Calculated properties

r2SCAN+rVV10 predicts that the etch step PF3(g) → F (on 1 Zr) + PF2 (on 1 O and 2 Zr) (PF3 breaking its P-F bond) on bare m-ZrO2(-111) (cell area 1.33 nm²) has a zero-point correction to the reaction energy (from the separated reactants to the product) of 0.03 eV.

r2SCAN+rVV10 predicts that the reaction SnCl4(g) → SnCl3* + Cl* (dissociative adsorption; SnCl3 goes to the Ge atom and Cl to the Si atom) at the two atoms of one dimer (bare Si and bare Ge) on otherwise H-terminated Si(001)-(2×1) (2.36 nm² supercell) has a zero-point correction to the reaction energy (from the separated reactants to the product) of 0.04 eV.

r2SCAN+rVV10 predicts that the etch step HCl(g) → Cl (on 2 Sr) + H (on 1 OH) (HCl splitting its H-Cl bond, starting over Sr and O) on hydroxylated tetragonal SrTiO3(001), SrO-ended, with 3.3 OH that bridge two Sr and 3.3 lattice OH per nm² (1.21 nm² supercell) (remark: the surface is metastable, as it has a lower form) has a zero-point correction to the reaction energy (from the separated reactants to the product) of 0.15 eV.

r2SCAN+rVV10 predicts that the etch step (*F)3(*O)2(*OH)HfF → the surface without it + HfF4(g) (HfF4 leaving; once the site has reacted with 4 HF) on bare monoclinic HfO2(001) (1.06 nm² cell) (remark: the surface is metastable, as it has a lower form) has a zero-point correction to the reaction energy (to the separated products) of -0.06 eV.